According to r2SCAN+rVV10, KBeAlAsP (Imm2) has a bulk modulus B of 43 GPa.

At the DFT (r2SCAN) level, Cs2NaNi3RhTe6 (R-3m) shows a bulk modulus B of 33 GPa.

At the r2SCAN+rVV10 level, silver cadmium gallium telluride (Ag$_3$Cd$_3$Ga$_{11}$Te$_{20}$) (R3) shows a bulk modulus B of 24 GPa.

At the r2SCAN+U level, Ag5 Co3 Mn1 Ni1 O10 (C2) shows a bulk modulus B of 170 GPa.

At the r2SCAN+rVV10 level, thallium cadmium oxide (Tl$_2$CdO$_2$) (P$\bar{3}$m1) shows a bulk modulus B of 45 GPa.

According to DFT (r2SCAN), Mg6Cd2SeS7 (P3m1) has a bulk modulus B of 58 GPa.

According to DFT (r2SCAN), manganese telluride (Mn$_3$Te) (Cmcm) has a bulk modulus B of 62 GPa.

At the DFT (r2SCAN) level, magnesium platinum hydride (Mg$_4$Pt$_3$H$_4$) (I4/mmm) shows a bulk modulus B of 97 GPa.

At the DFT (PBEsol) level, Al1 Ca1 Li1 Mg1 S4 (Pc) shows a bulk modulus B of 36 GPa.

At the DFT (r2SCAN) level, B2 LaMg (Pm$\bar{3}$m) shows a bulk modulus B of 35 GPa.

At the DFT (PBEsol) level, Al8 Hf6 Ta3 Ti3 W1 (Cmm2) shows a bulk modulus B of 139 GPa.

According to DFT (r2SCAN), In5SnO6(OH)6 (P1) has a bulk modulus B of 136 GPa.

According to DFT (r2SCAN), Eu3 Mg2 O16 Si4 Sr3 (P2/c) has a bulk modulus B of 111 GPa.

At the DFT (r2SCAN) level, O3 P1 Rb1 (P$\bar{4}$2$_1$c) shows a bulk modulus B of 26 GPa.

At the r2SCAN+rVV10 level, La16As2O16Te3Se2 (C2/m) shows a bulk modulus B of 68 GPa.

According to DFT (r2SCAN), BeGe2Si3As2 (P-4m2) has a bulk modulus B of 84 GPa.

At the DFT (PBEsol) level, RaThHg2Pb2 (P-6m2) shows a bulk modulus B of 48 GPa.

At the DFT (r2SCAN) level, C2 N4 Th1 (Fddd) shows a bulk modulus B of 123 GPa.

At the r2SCAN+U level, CdVO3 (Cmcm) shows a bulk modulus B of 108 GPa.

At the r2SCAN+rVV10 level, MgZrTe2IBr (P3m1) shows a bulk modulus B of 23 GPa.

At the r2SCAN+rVV10 level, ordered Ga$_{0.5}$Al$_{0.5}$SiAs (Pmn2$_1$) shows a bulk modulus B of 82 GPa.

According to r2SCAN+U, copper platinum gallium oxide (CuPt$_2$GaO$_6$) (C2/m) has a bulk modulus B of 79 GPa.

According to r2SCAN+U, LuVO3 (Pnma) has a bulk modulus B of 204 GPa.

At the DFT (r2SCAN) level, Ti2MoC2N (R-3m) shows a bulk modulus B of 310 GPa.

At the DFT (r2SCAN) level, scandium oxide (ScO$_2$) (C2/m) shows a bulk modulus B of 191 GPa.

According to DFT (r2SCAN), palladium platinum sulfide (PdPt$_2$S$_3$) (Pmmm) has a bulk modulus B of 131 GPa.

At the r2SCAN+rVV10 level, Nb2 Si1 Te4 (P2$_1$/c) shows a bulk modulus B of 41 GPa.

At the DFT (r2SCAN) level, ZnAl5As6 (P31m) shows a bulk modulus B of 72 GPa.

At the r2SCAN+rVV10 level, Cl3 F12 In2 P2 Sb1 (P1) shows a bulk modulus B of 12 GPa.

At the DFT (r2SCAN) level, Re$_4$Pt$_3$ intermetallic (P$\bar{3}$m1) shows a bulk modulus B of 344 GPa.

According to r2SCAN+U, Cr4 Ge1 O18 Ti5 (P1) has a bulk modulus B of 204 GPa.

According to DFT (r2SCAN), lanthanum tantalum oxide (LaTa$_3$O$_9$) (Pnma) has a bulk modulus B of 189 GPa.